First-principles data

[vdW-DF3-opt2] Ta₃MoSi₂ in Fmm2, no. 42, (110) slab, film thickness 4.3 Å: density of states within about 0.2 eV of the Fermi level = 0.729 states/eV per atom
[DFT-PBEsol] Hf₄SiP in P4/mcc, no. 124, (101) slab, film thickness 4.0 Å: density of states within about 0.2 eV of the Fermi level = 0.808 states/eV per atom
[HISS] CaSc₂Pt₃ in P4/mmm, no. 123, (110) slab, film thickness 9.2 Å (remark: doubtful): density of states within about 0.2 eV of the Fermi level = 0.400 states/eV per atom
[EV93] Mn2FePtNi2 in P4mm, (110) surface, 7.7 Å film: density of states within about 0.2 eV of the Fermi level = 0.701 states/eV per atom, spin polarisation near the Fermi level = -46.96 %, largest spin moment on one atom = 4.056 μB
[hybrid DFT (HSE06)] VMo₂ in Cmcm, no. 63, (110) slab, film thickness 12.0 Å: density of states within about 0.2 eV of the Fermi level = 0.636 states/eV per atom
[r²SCAN+SOC] CrTaC₂ in P4/mmm, no. 123, (110) slab, film thickness 4.3 Å: density of states within about 0.2 eV of the Fermi level = 0.534 states/eV per atom, largest orbital moment on one atom, in size = 0.011 μB
[hybrid DFT (HSE06)] YAlSi in I4₁md, no. 109, (110) slab, film thickness 5.7 Å: density of states within about 0.2 eV of the Fermi level = 0.396 states/eV per atom
[hybrid DFT (HSE06)] Zr₄RuAlC₂ in P-6m2, no. 187: density of states within about 0.2 eV of the Fermi level = 0.513 states/eV per atom